According to HSE06, as a correction to r2SCAN+rVV10, a GdBiS3(11-20) slab [R3c, rhombohedral] (remark: a learned potential puts a cut that couldn't be used 0.19 J/m² lower) has an IP (HSE06) of 5.84 eV and an E_vac − EC (HSE06) of 3.47 eV. According to HSE06, as a correction to r2SCAN+rVV10, a CdInSbTe(010) slab [Pmn21, orthorhombic] (against: water) has an IP (HSE06) of 5.01 eV and an E_vac − EC (HSE06) of 3.97 eV. At the HSE06, as a correction to r2SCAN+rVV10 level, an InSiSe3(0001) slab [P-31m, trigonal] shows an IP (HSE06) of 6.33 eV and an E_vac − EC (HSE06) of 4.69 eV. According to HSE06, as a correction to r2SCAN+rVV10, a Cu2ZnSnS4(010) slab [Pc, monoclinic] has an IP (HSE06) of 5.76 eV and an EA (HSE06, most stable surface) of 4.39 eV. When Cu2ZnSnS4 (I-4) is measured, the ionisation energy is 5.28 eV (single crystal, XPS). At the HSE06, as a correction to r2SCAN+rVV10 level, a Ca4ZnO5(130) slab [I4, tetragonal] shows an IP (HSE06) of 5.13 eV and an E_vac − EC (HSE06) of 0.18 eV. At the HSE06, as a correction to r2SCAN+rVV10 level, the (110) surface of MgCd3Te4 [P-43m] shows an IP (HSE06) of 5.93 eV and an EA (HSE06, most stable surface) of 3.94 eV. At the HSE06, as a correction to r2SCAN+rVV10 level, a LiTbS2(0001) slab [R-3m, rhombohedral] (remark: 4f levels left out) shows an IP (HSE06) of 5.14 eV and an E_vac − EC (HSE06) of 2.45 eV. At the HSE06, as a correction to r2SCAN level, a Ba2SrTeO6(01-12) slab [R-3, rhombohedral] (remark: from the mean of two faces 0.7 eV apart; about 1.2 eV less on a face of like energy) shows an IP (HSE06) of 5.57 eV and an E_vac − EC (HSE06) of 0.29 eV. At the HSE06, as a correction to r2SCAN+rVV10 level, the (010) surface plane of α-AlO(OH) (remark: about 0.6 eV less on a face of like energy) shows an IP (HSE06) of 7.66 eV and an E_vac − EC (HSE06) of -0.08 eV. At the HSE06, as a correction to r2SCAN+rVV10 level, the (110) surface of BeTe [F-43m] (atoms: as cut, against: water) shows an IP (HSE06) of 5.15 eV and an E_vac − EC (HSE06) of 2.62 eV. At the HSE06, as a correction to r2SCAN+rVV10 level, a MgTeO4(010) slab [P2/c, monoclinic] (remark: about 0.4 eV more on a face of like energy) shows an IP (HSE06) of 8.47 eV and an EA (HSE06, most stable surface) of 4.54 eV. At the HSE06, as a correction to r2SCAN+rVV10 level, a RbNbSBr4(100) slab [C2, monoclinic] shows an IP (HSE06) of 7.52 eV and an E_vac − EC (HSE06) of 4.94 eV. According to HSE06, with the vacuum from r2SCAN+rVV10, the (012) surface of Pb4(CO3)I6·H2O [P21/m] has an IP (HSE06) of 5.96 eV and an EA (HSE06, most stable surface) of 3.11 eV. At the HSE06, as a correction to r2SCAN+rVV10 level, a K2Hg2NiBr8(11-1) slab [C2/m, monoclinic] (remark: edges about 0.5 eV higher on a face of like energy) shows an IP (HSE06) of 6.71 eV and an EA (HSE06, most stable surface) of 3.82 eV. At the HSE06, as a correction to r2SCAN+rVV10 level, an AgMgGaTe3(010) slab [Cm, monoclinic] shows an IP (HSE06) of 5.19 eV and an E_vac − EC (HSE06) of 4.05 eV. According to HSE06, as a correction to r2SCAN+rVV10, a Na3VO4(010) slab [Pmn21, orthorhombic] (atoms: as cut) has an IP (HSE06) of 6.01 eV and an E_vac − EC (HSE06) of 0.25 eV.